Compound & Space group & Method & Remark & Computed band gap [eV] \\
\hline
monoclinic Sr3Ga2P4 & C2/c, No. 15 & HSE06 & - & 1.78 \\
monoclinic RbAgCoBr4 & P2_1/m, No. 11 & HSE06 & - & 3.57 \\
orthorhombic KPH2S4 & I222, No. 23 & HSE06 & - & 3.52 \\
monoclinic PdPtTe4 & P2/m, No. 10 & HSE06 & - & 0.00 \\
Rb2Cd3ScF12 & R-3m & r2SCAN & - & 0.00 \\
trigonal AsTeAt & P3m1, No. 156 & HSE06 & - & 1.18 \\
Fe2Ni5Pd5 & C2/m & r2SCAN & - & 0.00 \\
rhombohedral Cs4BeSb2 & R-3m, No. 166 & HSE06 & - & 1.73 \\
monoclinic Sc2ON & C2/c, No. 15 & HSE06 & - & 0.00 \\
monoclinic Rb3SnSb3 & Cm, No. 8 & r²SCAN+rVV10 & - & 0.00 \\
orthorhombic Ba2AgAs3 & Fmmm, No. 69 & HSE06 & - & 0.00 \\
orthorhombic FeRh2IrO8 & Cmmm, No. 65 & HSE06 & - & 0.00 \\
C14H13N3O & P21 & HSE06 & - & 3.61 \\
orthorhombic CaSc2O4 & Pnma, No. 62 & HSE06 & - & 5.22 \\
trigonal CaRhTeO6 & P312, No. 149 & HSE06 & - & 1.67 \\
monoclinic Ra2RuF8 & C2/m, No. 12 & HSE06 & - & 2.82 \\
monoclinic Rb2Al2O(BO3)2 & P2_1/c, No. 14 & r2SCAN & - & 4.92 \\
trigonal K3NaCr2O8 & P-3m1, No. 164 & HSE06 & - & 4.49 \\
trigonal Rb3DyTa2O8 & P-3m1, No. 164 & HSE06 & 4f levels left out & 5.88 \\
SrRu2Si2 & Fddd & r2SCAN & - & 0.00 \\
monoclinic BaCdPuO5 & C2/c, No. 15 & r2SCAN & - & 0.95 \\
KUSe3S & P21/m & HSE06 & - & 1.62 \\
orthorhombic GaAlN2 & Pmc2_1, No. 26 & HSE06 & - & 4.38 \\
rhombohedral PaHSeCl & R3m, No. 160 & HSE06 & - & 1.94 \\